* gas-phase ion-pair formation e⁻ + InMe2Cl → InMeCl⁺ + CH3⁻ + e⁻: PBE0-D3(BJ)//ωB97X-D3(BJ) (remark: not checked against measurements) 0 K thermochemical limit for the reaction 9.57 eV
* OsAl in Pm-3m, interstitial H (H<sub>i</sub>), P_H<sub>2</sub> = 1 bar, solid solution only, compounds not considered: r2SCAN meta-GGA (remark: not checked against measurements) log₁₀ c<sub>eq</sub> (dissolved H atoms per host atom, T = 100 °C) -11.4, log₁₀ c<sub>eq</sub> (dissolved H atoms per host atom, T = 400 °C) -7.6, log₁₀ c<sub>eq</sub> (dissolved H atoms per host atom, T = 800 °C) -5.8
* excess Y atom in non-crystalline WN, initially placed in the largest voids and relaxed, averaged over sites: r2SCAN meta-GGA (remark: this method missed its lab check; a learned potential made the glass; other atoms move most in some hops; some hops don't start from their lowest state; the glass settled further at some sites; single hops understate the barrier to diffusion) E<sub>m</sub> of the easiest single hop 1.91 eV, solution energy at the easiest hop's saddle against bulk Y -0.92 eV
* vacancy of As in free-standing monolayer arsenene (buckled honeycomb): dielectric-dependent range-separated hybrid r²SCAN favoured charge state q for E<sub>F</sub> in the middle of the gap 0.00 e, most positive stable charge state 1 e, lowest stable charge state -1 e
* clean monoclinic WO<sub>3</sub>(001), ordered monolayer of the amine C4H11N (R-NH2 → RNH2*, R = butyl): optB88-vdW on rev-vdW-DF2 geometries (remark: not checked against measurements; a small difference, which magnifies errors) ΔE per added molecule (1.84 → 3.69 molecules/nm², ΔE < 0 favorable) -2.0 eV
* WSi2 in I4/mmm, Ta on W's site: PBEsol on r²SCAN geometries (remark: not checked against measurements; may not be converged with the cell's size) E<sub>sol</sub>(Ta), μ_Ta = E<sub>bulk</sub>(Ta), μ_W = E<sub>bulk</sub>(W) -0.24 eV
* Br-loss channel forming MoBr<sub>3</sub>⁻ in DEA to gaseous MoBr<sub>4</sub>: CCSD(T)//ωB97X-D3(BJ) (remark: not checked against measurements; a large triples correction) 0 K thermochemical limit for the reaction 0.07 eV
* nickel monoaluminide in Pm-3m, interstitial F (F<sub>i</sub>), P_F<sub>2</sub> = 1 bar, solid solution only, compounds not considered: r2SCAN meta-GGA (remark: not checked against measurements) log₁₀ c<sub>eq</sub> (dissolved F atoms per host atom, T = 100 °C) -5.4, log₁₀ c<sub>eq</sub> (dissolved F atoms per host atom, T = 400 °C) -4.6, log₁₀ c<sub>eq</sub> (dissolved F atoms per host atom, T = 800 °C) -4.1